First-principles data

* TiFe2Co2Au (space group Imm2), under biaxial strain of +1% in the (001) plane: PBEsol (remark: doubtful) D(E) averaged from about 0.2 eV below to about 0.2 eV above E_F 0.789 states/eV per atom, spin polarization ratio near the Fermi energy -36.25 %, maximum atom-resolved spin moment 2.168 μB, strain energy 2.437 meV atom⁻¹, average in-plane stress (tensile positive) 3.138 GPa
* NbZr2TiN2 (space group Amm2), in the HfZr2TiN2 lattice: HSE06 D(E) averaged from about 0.2 eV below to about 0.2 eV above E_F 0.350 states/eV per atom
* In3Sc2Au2Zn (space group P-4m2), on the lattice of Mg3Sc2Au2Zn: optB86b-vdW D(E) averaged from about 0.2 eV below to about 0.2 eV above E_F 0.480 states/eV per atom
* Ca2Pt3Rh (space group R-3m): optB86b-vdW D(E) averaged from about 0.2 eV below to about 0.2 eV above E_F 0.408 states/eV per atom
* Sc3PtZn3Si2 (space group P-62m): PBEsol D(E) averaged from about 0.2 eV below to about 0.2 eV above E_F 0.411 states/eV per atom, G_VRH 57.97 GPa, Hill Young's modulus E_H 149.0 GPa, C11 179.7 GPa, C12 51.57 GPa, C13 105.6 GPa
* fcc Cu, shear strain of +5.4% between the [001] and [110] directions: HSE06 D(E) averaged from about 0.2 eV below to about 0.2 eV above E_F 0.229 states/eV per atom, average electron speed at the Fermi level 14.40 10⁵ m/s, σ_shear 3.256 GPa
* A15 V3Ga (space group Pm-3n): rVV10 D(E) averaged from about 0.2 eV below to about 0.2 eV above E_F 1.871 states/eV per atom
* Pb2Si3C4Ge (space group R3m), at 6 GPa: OFR2 D(E) averaged from about 0.2 eV below to about 0.2 eV above E_F 0.109 states/eV per atom
* CsCl-type RhAl: SCAN D(E) averaged from about 0.2 eV below to about 0.2 eV above E_F 0.239 states/eV per atom, average electron speed at the Fermi level 6.034 10⁵ m/s
* WSTe (space group P-3m1): LDA D(E) averaged from about 0.2 eV below to about 0.2 eV above E_F 0.326 states/eV per atom
* TiNiGa (space group P-62m), +1% biaxial strain in the (10-10) plane: r²SCAN+SOC D(E) averaged from about 0.2 eV below to about 0.2 eV above E_F 0.542 states/eV per atom, strain energy 2.328 meV atom⁻¹, average in-plane stress (tensile positive) 2.622 GPa
* Sc3AlO (space group Pmmm): HSE06 D(E) averaged from about 0.2 eV below to about 0.2 eV above E_F 0.412 states/eV per atom